Simulation summary

crystal, symmetry, system, functional, remark, result
coherently strained Fe on Au(110), -, -, r²SCAN+rVV10, this method missed its lab check on wetting; includes a change of the substrate itself; a form with a torn or sheared substrate is lower, "differential formation energy per atom of monolayer 1, unstrained bulk metal reference (wetting if negative) 0.74 eV; formation energy of the first monolayer per unit area, from the bulk metal and the bare substrate 1.00 J m-2; binding energy per atom of the first monolayer relative to free atoms (positive = bound) 4.14 eV; energy per atom to bury the first monolayer beneath the top substrate layer -0.20 eV"
the gas-phase dissociative ionization e⁻ + RuOBr3 → RuBr3⁺ + O + 2 e⁻, -, -, CCSD(T)//ωB97X-D3(BJ), not checked against measurements; some of this molecule's thresholds have a large triples correction; a ground state's spin is unsure, reaction threshold energy from thermochemistry at 0 K 13.45 eV
"Mo_Si in TaSi₂(101̄2) (Si termination, depth 1.9 Å)", -, -, rev-vdW-DF2, -, Mo height above the topmost atoms of the clean surface -1.96 angstrom; off-site displacement of Mo 0.20 angstrom; Mo–Ta nearest-neighbour distance 2.59 angstrom; Mo–Si nearest-neighbour distance 2.62 angstrom; Bader net atomic charge Q(Mo) -0.05 e; largest shift in a host atom's position 0.18 angstrom
O vacancy with added H near the amorphous Al₂O₃/amorphous SiO₂ interface, -, 0.6 Å from interface 1 on the amorphous Al₂O₃ side, DFT-HSE06, one site in one model; the passivant doesn't stay bonded at the defect; includes a wider rearrangement of the stack; an unsure charge correction; its depth differs with its charge; this method missed its lab check, thermodynamic charge-state transition energy (+3/+1) measured from the valence band top of amorphous Al₂O₃ 1.55 eV
the reaction Ti(NH)F* → TiNF* + H* on N/Ti-terminated TiN(100), -, -, harmonic transition-state theory on RPBE//rev-vdW-DF2, "the barrier may be too low, as DFT didn't follow the whole path", "log10 k_fwd (s⁻¹) at 200 °C 2.7; log10 k_fwd (s⁻¹) at 300 °C 4.5; log10 k_fwd (s⁻¹) at 400 °C 5.7; 300 °C reverse rate constant per site at unit coverages, log10(k/s⁻¹) 12.1"
a free-standing (110) film of 8 cation layers cut from monoclinic (P21/c) ZrO2, -, with 2 H2O taken up on each face per 39 Å² cell, one-shot HSE06 on r²SCAN+rVV10 orbitals and geometries, not checked against measurements; sensitive to the arrangement of H, "ionization energy shift with respect to the bare film (referenced to the bulk band edge, average of both faces) -0.23 eV"
*AlH(CH₃)₂F → *AlH(CH₃)₂ + *F on Al₃Ti(110) (Al-terminated), -, -, harmonic transition-state theory on rev-vdW-DF2, this method missed its lab check on barriers, "log10 k_fwd (s⁻¹) at 200 °C 8.4; log10 k_fwd (s⁻¹) at 300 °C 9.0; log10 k_fwd (s⁻¹) at 400 °C 9.5; 300 °C reverse rate constant per site at unit coverages, log10(k/s⁻¹) 12.6"
ordered Hf₀.₅Zr₀.₅O₂, No. 2, "As substitutional on Hf, chemically ordered alloy", DFT-r2SCAN, -, "As–O nearest-neighbour bond length for charge +1 1.81 angstrom; distance of the As atom from the lattice site, charge +1 0.27 angstrom; As–O nearest-neighbour bond length for charge -1 1.84 angstrom; distance of the As atom from the lattice site, charge -1 0.36 angstrom"
aqueous oxidation of the Si-Si bond of SiH-Si under the dimer of a nine-atom cage cut from Si(100) and capped with H (a cluster model of silicon) by peracetic acid, -, "extra explicit H2O: 3, etchant: 1 mol/L, mechanism: one-step oxidation", ωB97M-V/SMD//B3LYP-D4, this method missed its lab check, "ΔE_elec of the reactant complex vs. separated reactants -33.1 kJ mol⁻¹; electronic energy of the transition state relative to the separated reactants (2 Si-O bonds form, Si-Si breaks, O-O breaks and 4 H transfers) 58.0 kJ/mol; E_elec(PC) rel. to isolated reactants -515.8 kJ mol⁻¹"
amorphous HfO₂ surface with an OH density of 6.7 nm⁻², -, "reaction [C4H10O3P]H* + HfCp(NMe2)3 → [C4H10O3P]Hf(C5H5)(NMe2)2* + HNMe2 (HfCp(NMe2)3 = (cyclopentadienyl)tris(dimethylamido)hafnium) at a full inhibitor layer of butylphosphonic acid (bound by BuPO3H2 + OH* → PC4H10O3* + H2O; 3.3 per nm²), surface cell area 1.19 nm²", ωB97M-V//r²SCAN+rVV10, not checked against measurements; one patch of a glass that a learned potential made, ΔE_rxn (separated reactants → adsorbed products) -1.24 eV; reaction energy between isolated reactants and isolated products -1.00 eV
transition state of the gas-phase abstraction reaction between AlCl₃ and SiCl₃ to give AlCl₂ and SiCl₄, -, on the doublet potential energy surface, ωB97X-D3(BJ), -, breaking Al–Cl bond length 2.52 angstrom; Al–Cl Mayer BO (bond being broken) 0.38; forming Si–Cl bond length 2.09 angstrom; Mayer bond order of the developing silicon–chlorine bond 1.00
Ni(C₂H₅)Cl(ads) → NiCl(ads) + C₂H₅(ads) on mixed-terminated (Al/Ni) NiAl(110), -, -, RPBE//rev-vdW-DF2, this method puts whole depositions too far uphill, "energy change of the surface reaction, each species adsorbed on its own 0.42 eV"
sinoite (Si₂N₂O), -, "interstitial H, μ_tot(q = +1) = 0 μB, μ_tot(q = 0) = 1 μB", DFT-HSE06, one charge is never the lowest (negative U), (+1/0) defect level above the top of the valence band 4.40 eV; (+1/0) defect level below the bottom of the conduction band 2.20 eV
clean Mo(110), -, "reaction HCOOH → O2CH* + H* (by O-H scission), surface cell area 1.12 nm²", r²SCAN+rVV10, -, d_TS(O–H) of the bond cleaved in the reaction 1.27 angstrom; lower bound on ν_imag of the transition state 1377 cm^-1
amorphous Ga2O3, -, "Ga atom (bonded to 5 O at 1.86 to 2.01 Å), defect-free, quenched sample 4", LAK on r²SCAN geometries, "such values missed their lab check; a learned potential made the glass; the sign means little, as η is near 1", ⁷¹Ga quadrupolar coupling constant C_Q 3.4 MHz
"amorphous WO3 with 4.1 OH per nm² (a model of tungsten's native oxide) versus methylated amorphous SiO2 (a model of SiOCH), with 2.8 Si-CH3 and 1.4 OH per nm²", -, "initial uptake of bis(ethylcyclopentadienyl)ruthenium with no inhibitor, gas-phase precursor at a pressure of 10 Pa", transition-state theory on rev-vdW-DF2//r²SCAN+rVV10 (no better than guessing on published processes), "this method missed its lab check on sticking probabilities; first steps on ideal surfaces, not a film's selectivity; one patch of a glass that a learned potential made; the slab may have a lower form; this approach missed its lab check on selectivity; uptake on SiOCH may be too high; uptake on oxidised W may be too low", "log₁₀(r(oxidised W)/r(SiOCH)), T = 250 °C 9.6; log₁₀(r(oxidised W)/r(SiOCH)), T = 350 °C 8.2"
gas-phase dissociation Se(OMe)2 → Se(OMe) + OCH3, -, -, CCSD(T)//ωB97X-D3(BJ), not checked against measurements, bond dissociation energy (BDE) at 0 K 2.51 eV
clean Ru(0001), -, "reaction SiH3(NiPr2) → SiH2(NiPr2)* + H* (SiH3(NiPr2) = (diisopropylamino)silane) at a full inhibitor layer of aniline (bound by aniline → C6H6N* + ½ H2; 1.9 per nm²), less one molecule per cell,, at a gas pressure of 10 Pa, in a 1.57 nm² simulation cell", transition-state theory on optB88-vdW//r²SCAN+rVV10, not checked against measurements; an upper limit; other bonds change too; with estimated vibrations, "log10 of the site-normalized net reaction rate in s⁻¹ at 150 °C, with competing channels neglected 4.3; log10 of the site-normalized net reaction rate in s⁻¹ at 250 °C, with competing channels neglected 4.3; log10 of the site-normalized net reaction rate in s⁻¹ at 350 °C, with competing channels neglected 4.3"
thermal ALD of TiAl on Al-terminated γ-TiAl(110) using TiF₄ followed by Al(C₂H₅)₃, -, "doses: 10 Pa for 2 s then 100 Pa for 10 s, with 5 s purges", a mean-field microkinetic model on rev-vdW-DF2 (worse than guessing on published processes), "this model missed its lab check; saturation is unsure, as dense layers rebuild the surface; the cycles deposit an excess of the co-reactant's metal, off the film's composition, with solid C favoured; the amount may depend on the film's assumed reach; the co-reactant alone keeps depositing its own metal; the outcome rests on a by-product's vapour pressure, which is very unsure", net number of Al atoms deposited per unit area per cycle at 400 °C 36 atoms/nm²; net number of Ti atoms deposited per unit area per cycle at 400 °C 2.3 atoms/nm²
4H-SiC, -, "interstitial O, net magnetization 1 μB (q = +1), 0 μB (q = 0), metastable geometry for q = 0", DFT-r2SCAN, this method missed its lab check, (+1/0) defect level above the top of the valence band 0.26 eV; (+1/0) defect level below the bottom of the conduction band 2.35 eV
"TiN(111), with a full layer of O in the places of the next N, and H on one O in three versus amorphous SiO2 with 4.1 OH per nm²", -, "initial uptake of bis(cyclopentadienyl)cobalt with no inhibitor, precursor at 10 Pa", transition-state theory on optB88-vdW//r²SCAN+rVV10 (no better than guessing on published processes), "r2SCAN+rVV10 missed its lab check on sticking probabilities; first steps on ideal surfaces, not a film's selectivity; one patch of a glass that a learned potential made; the slab has a lower form; this approach missed its lab check on selectivity; uptake on oxidised TiN is rough", log₁₀ of the uptake-rate ratio of oxidized TiN to SiO₂ at 150 °C 2.3; log₁₀ of the uptake-rate ratio of oxidized TiN to SiO₂ at 250 °C 0.9; log₁₀ of the uptake-rate ratio of oxidized TiN to SiO₂ at 350 °C 0.0
amorphous InGaZnO4 (cooled at 270 K/ps), -, "O atom (bonded to 1 In and 2 Zn; 3.81 Å from the defect) at interstitial H (charge -1; as a hydroxyl; nearest metals Zn at 2.4 Å, Ga at 2.4 Å, Ga at 2.5 Å, In at 2.7 Å and Zn at 2.7 Å)", DFT-r2SCAN, "not checked against measurements; a learned potential made the glass; the structure isn't a minimum in HSE06; it may ionize in a larger cell; metals trap two of the electrons, and in HSE06 such forms are almost never as stable as charge +1; without the cell's charged background, about 0.2 eV higher per unit of positive charge; with the core hole its sign may differ", "ΔE_B(O 1s, initial state) with respect to the pristine-film O average -1.12 eV; defect-induced initial-state shift in the O 1s binding energy of the same atom 0.02 eV"
ZrSiO4, I41/amd, "vacancy of Zr, charge +1, spin 1/2, about C1 symmetry, nucleus: Zr with 8 O at 2.09 to 2.30 Å, 4.21 Å from the atom with the most spin", r²SCAN on HSE06 geometries, the state is in doubt, ⁹¹Zr quadrupole coupling constant C_Q -27.1 MHz; Voronoi spin population of the atom 0.000 electrons
substitutional Bi on the In site in freestanding InSe monolayer, -, -, r²SCAN+rVV10 + SOC, such values missed their lab check, "(0/-1) defect level above the top of the valence band 2.13 eV; (0/-1) defect level below the bottom of the conduction band -0.08 eV; Fermi-level position of the 0/-1 charge-state transition, with the vacuum level as zero -4.11 eV"